Within r2SCAN, a Ga atom (bonded to 4 O; 3.58 Å from the defect) at an O vacancy (charge +2; the missing O was bonded to 1 In, 1 Ga and 2 Zn; nearest metals Zn at 2.1 Å, In at 2.2 Å, Zn at 2.3 Å, Ga at 2.6 Å and Ga at 3.6 Å) in melt-quenched amorphous InGaZnO$_4$ (quench rate 3 K/ps) (remark: such values missed their lab check; a learned potential made the glass; includes a lasting rearrangement of the glass) is found to have a ⁷¹Ga C_Q of -6.3 MHz and a quadrupole asymmetry parameter η of 0.42.